{"compound": "AlN(0001) at an F coverage of 3/4 relative to the outermost Al atoms", "system": "recoil ejection of Al from the surface, kick along the outward normal to Al, 3 Al-N and 2 Al-F bonds to the surface, 1.69 Å below the highest atom, 1.00 nm² cell at 0 K", "method": "r2SCAN", "mean length of its Al-N bonds to the surface (before the kick) [Å]": 1.92, "mean length of its Al-F bonds to the surface (before the kick) [Å]": 2.12, "Bader charge of the kicked Al (before the kick) [e]": 2.44, "mean Bader charge of the F bonded to it (before the kick) [e]": -0.90, "mean Bader charge of the N bonded to it (before the kick) [e]": -2.36}